Simulation summary

AlN(0001) with three OH and one H2O per four outermost Al atoms, one on each, C atom (in C2H3O2; bonded to 2 O and C) of reacted acetic acid (split into C2H3O2 (on Al) and H (on O)), adsorbate coverage of 1.00 per nm² | PBEsol ΔSCF on r2SCAN+rVV10 geometries (remark: its lab check passed, but had no case like this; the slab has an unscreened polarization field; the surface is metastable, as it has a lower form; the slab's own field lowers the top's lines by roughly 0.55 eV against the substrate's; other products may be lower; less sure, as electrons probably drifted into a level that the hole pulls down) | C 1s core-level binding energy (CLBE, from the surface's pre-adsorption vacuum level, aligned to one measured peak) 293.79 eV
clean NiSi(010) (Pnma setting, b the shortest axis), C atom (bonded to 2 H, N and C; C-N 1.47 Å, C-C 1.52 Å; one of 2 alike) of intact adsorbed SiH2(NEt2)2, adsorbate coverage of 0.44 per nm² | RPBE ΔSCF on r2SCAN+rVV10 geometries (remark: its lab check passed, but had no case like this; the thin slab distorts; the surface is metastable, as it has a lower form; a charge-transfer final state, so the main line may lie higher) | E_B(C 1s) (E_F = 0, calibrated to one experimental line) 286.19 eV
(-111)-oriented monoclinic HfO2 after surface hydroxylation (2.3 × 10¹⁴ terminal and 2.3 × 10¹⁴ bridging OH groups/cm²), C atom (bonded to H, O and 2 C; one of 4 alike) of intact adsorbed Hf(OiPr)4, adsorbate coverage of 0.57 per nm² | HSE06 ΔSCF on r2SCAN+rVV10 geometries (remark: its lab check passed, but had no case like this) | C 1s core-level binding energy (CLBE, from the surface's pre-adsorption vacuum level, aligned to one measured peak) 291.47 eV
TiN(111), with a full layer of NH in the places of the next N, C atom (in C8H24N4Ta; bonded to 3 H and N; one of 8 alike) of the adsorbed product of the step N-H* + Ta(NMe2)5 → N-Ta(NMe2)4* + HNMe2, coverage 1.08 per nm² | r2SCAN ΔSCF on r2SCAN+rVV10 geometries (remark: its lab check passed, but had no case like this; an idealized termination; the product may have lower forms; the hole is probably overscreened in this small cell) | E_B(C 1s) (E_F = 0, calibrated to one experimental line) 286.27 eV
fluorinated wurtzite ZnO(10-10) with 11.9 F per nm², C atom (in CH3; bonded to 3 H, and to Zn of the surface) of reacted InMe3 (split into C2H6In (on F and O) and CH3 (on Zn)), adsorbate coverage of 0.75 per nm² | HSE06 ΔSCF on r2SCAN+rVV10 geometries (remark: its lab check passed, but had no case like this; the surface is metastable, as it has a lower form; other products may be lower) | C 1s core-level binding energy (CLBE, from the surface's pre-adsorption vacuum level, aligned to one measured peak) 289.96 eV
uncovered (111) face of platinum, C atom (in C2H6Si; bonded to 3 H and Si; one of 2 alike) of the adsorbed product of the step SiMe3* → SiMe2* + Me* (earlier: SiMe3(NMe2) dissociates at its bond to NMe2), adsorbate coverage of 0.94 per nm² | r2SCAN ΔSCF on r2SCAN+rVV10 geometries (remark: its lab check passed, but had no case like this; the program warned about the relaxation's electronic state; the product may have lower forms) | E_B(C 1s) (E_F = 0, calibrated to one experimental line) 283.46 eV
bare θ-TaN(0001), ending in Ta, C atom (in C2H5; bonded to 3 H and C, and to Ta of the surface) of reacted EtSH (split into C2H5 (on Ta), S (on Ta) and H (on Ta)), coverage 1.12 per nm² | r2SCAN ΔSCF on r2SCAN+rVV10 geometries (remark: its lab check passed, but had no case like this; the surface is metastable, as it has a lower form; other products may be lower) | E_B(C 1s) (E_F = 0, calibrated to one experimental line) 284.78 eV
adsorbate-free β-Si3N4(0001), C atom (in C10H29N5Ta; bonded to 3 H and N; C-N 1.46 Å; one of 7 alike) of reacted Ta(NMe2)5 (split into C8H23N4Ta (on N and Si), H (on N) and C2H6N (on Si)), adsorbate coverage of 0.67 per nm² | HSE06 ΔSCF on r2SCAN+rVV10 geometries (remark: its lab check passed, but had no case like this; the surface is metastable, as it has a lower form; other products may be lower) | C 1s core-level binding energy (CLBE, from the surface's pre-adsorption vacuum level, aligned to one measured peak) 291.55 eV
Ru(0001) surface with a 1/4 ML p(2×2) oxygen adlayer in hcp hollow sites, C atom (in CH3O; bonded to 3 H and O) of the adsorbed product of the step MeOH → OMe* + H* (MeOH dissociates at a bond to H), adsorbate coverage of 0.99 per nm² | r2SCAN ΔSCF on r2SCAN+rVV10 geometries (remark: the product may have lower forms) | E_B(C 1s) (E_F = 0, calibrated to one experimental line) 285.80 eV
α-cristobalite SiO2(101) surface with 2.4 OSi(CH3)3 and 2.4 OH groups per nm², C atom (in a molecule with no bond to the surface; bonded to 3 F and C) of intact adsorbed CF3COOH, adsorbate coverage of 0.61 per nm² | r2SCAN ΔSCF on r2SCAN+rVV10 geometries (remark: its lab check passed, but had no case like this; one of several forms of this termination; at best metastable, as a reacted form is lower) | C 1s core-level binding energy (CLBE, from the surface's pre-adsorption vacuum level, aligned to one measured peak) 297.90 eV
clean α-Al2O3(0001), C atom (in C6H16NSi; bonded to H, N and 2 C; one of 2 alike) of the adsorbed product of the step SiH3* → SiH2* + H* (earlier: SiH3(NiPr2) dissociates at its bond to NiPr2), adsorbate coverage of 0.73 per nm² | r2SCAN ΔSCF on r2SCAN+rVV10 geometries (remark: its lab check passed, but had no case like this; the product may have lower forms) | C 1s core-level binding energy (CLBE, from the surface's pre-adsorption vacuum level, aligned to one measured peak) 290.22 eV
uncovered (111) face of rhodium, C atom (in C5H5Ru; bonded to H, 2 C and Ru; one of 5 alike) of reacted RuCp2 (split into C5H5Ru (on Rh) and C5H5 (on Rh)), adsorbate coverage of 1.01 per nm² | PBEsol ΔSCF on r2SCAN+rVV10 geometries (remark: its lab check passed, but had no case like this; other products may be lower) | E_B(C 1s) (E_F = 0, calibrated to one experimental line) 284.56 eV
HfO2 (monoclinic, (010) orientation) between TiN(001) electrode layers, added C atom (bonded to 1 Ti at 1.95 Å and 3 Hf at 2.07 to 2.19 Å; 2.1 Å into the monoclinic HfO2(010) from the electrode's outer plane) at interstitial C (2.1 Å into the monoclinic HfO2(010) from the electrode's outer plane) in a stack | PBEsol ΔSCF on r2SCAN geometries (remark: atoms' shifts narrowly missed their lab check; one small model of the interface; the stack has a lower, rebuilt form; includes a wider rearrangement of the stack; atoms move off their sites; the oxide's binding energies are probably too high) | C 1s core-electron binding energy (CEBE) from the Fermi level, with one-line calibration to experiment 281.40 eV
bare Ge(100) slab with p(2×2) dimer buckling, C atom (bonded to 2 H, O and C; one of 4 alike) of intact adsorbed Si(OEt)4, adsorbate coverage of 0.78 per nm² | PBEsol ΔSCF on r2SCAN+rVV10 geometries (remark: its lab check passed, but had no case like this) | C 1s core-level binding energy (CLBE, from the surface's pre-adsorption vacuum level, aligned to one measured peak) 291.67 eV
Si(100)-(2×1) slab with one OH at the same end of every dimer in a row and one H at the opposite end, C atom (bonded to 3 H and N; one of 4 alike) of intact adsorbed Hf(NEtMe)4, adsorbate coverage of 0.42 per nm² | r2SCAN ΔSCF on r2SCAN+rVV10 geometries (remark: its lab check passed, but had no case like this; the surface is metastable, as it has a lower form; at best metastable, as a reacted form is lower) | C 1s core-level binding energy (CLBE, from the surface's pre-adsorption vacuum level, aligned to one measured peak) 289.78 eV
bare monoclinic ZrO2(-111), C atom (bonded to 2 O, and to O and Zr of the surface) of intact adsorbed CO2, coverage 0.75 per nm² | PBEsol ΔSCF on r2SCAN+rVV10 geometries (remark: its lab check passed, but had no case like this; less sure, as electrons probably drifted into a level that the hole pulls down) | C 1s core-level binding energy (CLBE, from the surface's pre-adsorption vacuum level, aligned to one measured peak) 294.36 eV
OH-terminated anatase TiO2(001) (4.7 terminal OH nm⁻²), C atom (in CH3O3S; bonded to 3 H and S) of the adsorbed product of the step OH* + MeSO3H → O3SMe* + H2O, adsorbate coverage of 0.78 per nm² | r2SCAN ΔSCF on r2SCAN+rVV10 geometries (remark: its lab check passed, but had no case like this; the real surface's full reconstruction is left out; the product may have lower forms) | C 1s core-level binding energy (CLBE, from the surface's pre-adsorption vacuum level, aligned to one measured peak) 291.16 eV
pristine GaN(10-10), C atom (in C4H10AlO; bonded to H, O and 2 C) of reacted AlMe2(OiPr) (split into C4H10AlO (on Ga and N) and CH3 (on Ga)), adsorbate coverage of 1.01 per nm² | PBEsol ΔSCF on r2SCAN+rVV10 geometries (remark: its lab check passed, but had no case like this; other products may be lower) | C 1s core-level binding energy (CLBE, from the surface's pre-adsorption vacuum level, aligned to one measured peak) 291.64 eV
pristine InP(110), C atom (bonded to O and 2 C, and to P of the surface) of intact adsorbed hexafluoroacetylacetone (enol), adsorbate coverage of 0.68 per nm² | PBEsol ΔSCF on r2SCAN+rVV10 geometries (remark: its lab check passed, but had no case like this) | C 1s core-level binding energy (CLBE, from the surface's pre-adsorption vacuum level, aligned to one measured peak) 291.79 eV
adsorbate-free (100) surface of Si0.5Ge0.5 with p(2×2)-ordered tilted dimers, C atom (in CH3In; bonded to 3 H and In) of reacted InMe3 (split into CH3In (on Ge and Si), CH3 (on Ge) and CH3 (on Si)), adsorbate coverage of 0.82 per nm² | r2SCAN ΔSCF on r2SCAN+rVV10 geometries (remark: its lab check passed, but had no case like this; one random arrangement of the alloy; other products may be lower) | C 1s core-level binding energy (CLBE, from the surface's pre-adsorption vacuum level, aligned to one measured peak) 288.48 eV
uncovered (111) face of aluminum, C atom (in C12H10Co2O6; bonded to 3 H and C; one of 3 alike) of reacted dicobalt hexacarbonyl tert-butylacetylene (rearranged), adsorbate coverage of 0.91 per nm² | RPBE ΔSCF on r2SCAN+rVV10 geometries (remark: its lab check passed, but had no case like this; other products may be lower; the hole is probably overscreened in this small cell; a charge-transfer final state, so the main line may lie higher) | E_B(C 1s) (E_F = 0, calibrated to one experimental line) 285.23 eV
La2O3(0001) (hexagonal, hydroxylated, 10.0 OH/nm²), C atom (in C4H13N2OZr; bonded to 3 H and N; one of 4 alike) of the adsorbed product of the step O-Zr(NMe2)3* + H2O → O-Zr(NMe2)2(OH)* + HNMe2 (earlier: Zr(NMe2)4 binds at O-H and loses NMe2 as HNMe2), adsorbate coverage of 0.83 per nm² | HSE06 ΔSCF on r2SCAN+rVV10 geometries (remark: its lab check passed, but had no case like this; one of several forms of this termination; the surface is metastable, as it has a lower form; the product may have lower forms; a little less sure, as it converged slowly) | C 1s core-level binding energy (CLBE, from the surface's pre-adsorption vacuum level, aligned to one measured peak) 289.18 eV
a-InGaZnO4 (6.9 OH/nm²), C atom (bonded to 2 H, C and Zn; one of 2 alike) of intact adsorbed ZnEt2, adsorbate coverage of 0.43 per nm² | HSE06 ΔSCF on r2SCAN+rVV10 geometries (remark: its lab check passed, but had no case like this; one small patch, and a learned potential made the glass; the surface is metastable, as it has a lower form) | C 1s core-level binding energy (CLBE, from the surface's pre-adsorption vacuum level, aligned to one measured peak) 288.27 eV
uncovered (110) face of tantalum, C atom (in C6H18N3Si; bonded to 3 H and N; 5.1 Å above the adsorbate-free surface's top heavy atom; one of 5 alike) of reacted SiH(NMe2)3 (split into C6H18N3Si (on Ta) and H (on Ta)), adsorbate coverage of 0.81 per nm² | PBEsol ΔSCF on r2SCAN+rVV10 geometries (remark: its lab check passed, but had no case like this; other products may be lower; the hole is probably overscreened in this small cell; a charge-transfer final state, so the main line may lie higher) | E_B(C 1s) (E_F = 0, calibrated to one experimental line) 286.21 eV